We ran DFT-LDA on orthorhombic barium strontium titanium oxide Ba2SrTi3O9 [#65] (remark: doubtful: it includes the strain energy of another functional's geometry) and found that its enthalpy of formation is -3.68 eV/atom. We ran DFT-LDA on hexagonal ordered W0.5Mo0.5SeTe [#187] (remark: doubtful: it includes the strain energy of another functional's geometry) and found that its enthalpy of formation is -0.41 eV/atom.